Calculated properties

- Nb2WMo, thin film exposing the (110) face, thickness of about 9 Å, with substitution of the outermost Mo by Ta: WC E_vac − EF 4.95 eV
- (001)-oriented ZrMoGe surface in #62, 4.1 Å thick film: DFT (r2SCAN) average DOS within approximately ±0.2 eV of the Fermi level 0.993 states/eV per atom
- (100)-oriented LaZn4 surface in #63, 12.5 Å thick film: DFT (r2SCAN) mean nearest-neighbour (NN) spacing 2.639 angstrom, film thickness (nucleus to nucleus) 11.79 angstrom, minimum nearest-neighbour distance 2.459 angstrom
- (11-20)-oriented Rb5AgAs2 surface in #166, 8.9 Å thick film: r2SCAN+rVV10+SOC E_surf 0.44 J/m^2
- (0001)-oriented Pt2In3 surface in #164, 16.6 Å thick film: DFT (PBEsol) calculated band gap 0.00 eV
- Mg3WO6 in #14: hybrid DFT (HSE06) length of lattice vector a 5.097 angstrom, lattice parameter b 5.287 angstrom, c lattice constant 9.103 angstrom, density ρ 5.748 g/cc, mean nearest-neighbour (NN) spacing 1.944 angstrom, conventional-cell β 123.8 °
- Ca2PtO4 in #55, N_O (next to 2 Pt), 1/16 substitution: DFT (PBEsol) substitutional energy 3.18 eV
- Ti8Al2C3N3 in #156, Nb_Ti (site 4 of 8), dopant: Nb, 4.17%: DFT (r2SCAN) average DOS within approximately ±0.4 eV of the Fermi level 0.386 states/eV per atom
- wolframite-type MgMoO4, Ge_O (next to 1 Mg and 2 Mo), 1/16 substitution: mTASK total magnetization of the cell 0.001 Bohr magnetons, highest spin magnetic moment among all atomic sites 0.898 Bohr magnetons
- HfZrS3Te in #10, Sb_Hf (4-fold site), 1/4 substitution: PET-OMat-S+D3(BJ) (machine-learned potential) substitutional energy 3.89 eV
- Rh3CuAl4 in #47: DFT (r2SCAN) length of lattice vector a 2.955 angstrom, lattice parameter b 4.217 angstrom, c lattice constant 8.463 angstrom
- rock-salt SrO, Si_O, 1/16 substitution: DFT (r2SCAN) length of lattice vector a 5.262 angstrom, avg. dopant–NN distance (6 neighbors) 2.852 angstrom, atomic volume change ΔΩ/Ω0 5.474 %
- (010)-oriented Ca3Ag2Ge4 surface in #12, 4.4 Å thick film: DFT-LDA E_vac − EF 3.73 eV
- Rb2TeBr6 in #87, S_Br (1-fold site), 1/24 substitution: DFT (PBEsol) substitutional energy 2.19 eV
- In6GaN7 in #148, Vac_In×, calculated in a cell of 28 atoms: DFT (PBEsol) average DOS within approximately ±0.4 eV of the Fermi level 0.482 states/eV per atom
- CuAsO2 in #2, free-standing 2D crystal, layer count 2: rVV10 CBM depth below vacuum 3.17 eV
- In3Al2AsSb4 in Imm2: DFT (r2SCAN) length of lattice vector a 4.452 angstrom, lattice parameter b 4.469 angstrom, c lattice constant 31.52 angstrom
- La5Sn3Cl in #193, C_Cl, 1/4 substitution: hybrid DFT (HSE06) average DOS within approximately ±0.4 eV of the Fermi level 0.518 states/eV per atom
- Hf3MoC2Si2 in #156, Vac_C× (next to 3 Hf and 3 Mo), calculated in a cell of 32 atoms: r2SCAN+D3(BJ)+SOC average DOS within approximately ±0.4 eV of the Fermi level 0.337 states/eV per atom
- (010)-oriented CdHgZn2Te4 surface in #8, 8.8 Å thick film: HSE12 CBM depth below vacuum 3.40 eV
- (10-10)-oriented HgZnO2 surface in #166, 3.7 Å thick film: DFT-LDA E_vac − EF 4.77 eV
- LaRhAl4Si2 in P4/mmm, neutral C interstitial, 32-atom cell, from the pure elements: PET-OMat-S (machine-learned potential) formation enthalpy 1.98 eV
- beta-MoB2, N_B (site 2 of 2), 1/16 substitution: r2SCAN+SOC (remark: doubtful: it includes the strain energy of another functional's geometry) substitutional energy 4.30 eV
- AuNbS3 in #11, Ru_Nb, 1/6 substitution: rVV10 average DOS within approximately ±0.4 eV of the Fermi level 0.222 states/eV per atom
- TaFe2Al in P4/mmm, neutral Fe vacancy, 32-atom cell: DFT (PBEsol) calculated occupied-unoccupied gap 0.000 eV
- (11-20)-oriented Ta2WMoP4 surface in #187, 8.1 Å thick film: DFT (r2SCAN) average DOS within approximately ±0.2 eV of the Fermi level 0.814 states/eV per atom
- (001)-oriented RbHgBr3 surface in #12, 15.3 Å thick film: hybrid DFT (HSE06) calculated band gap 3.59 eV
- Ti2W2CN in I-4m2: DFT (PBEsol) calculated band gap 0.00 eV
- (010)-oriented Al4PAsSb2 surface in #8, 10.4 Å thick film: DFT (PBEsol) VBM depth below vacuum 5.15 eV
- Zr2TiS4Se2 in #8, free-standing 2D crystal, 1 monolayer: DFT-LDA CBM depth below vacuum 5.64 eV
- (100)-oriented SrIrNiSb2 surface in #129, 9.1 Å thick film: DFT (r2SCAN) E_vac − EF 4.00 eV
- Sc8As2SeS5 in #71: DFT (PBEsol) atomic volume 18.2 A^3/atom